With GGA-PBEsol, we obtain for the hafnium tungsten niobium carbide HfWNbC3 (I4mm) a DOS near EF (about ±0.2 eV) of 0.384 states/eV per atom, an isotropic shear modulus μ (Hill approximation) of 206.2 GPa, an aggregate Young's modulus Y (VRH) of 507.8 GPa, a C11 of 573.6 GPa, a C12 of 247.9 GPa and a C13 of 123.4 GPa.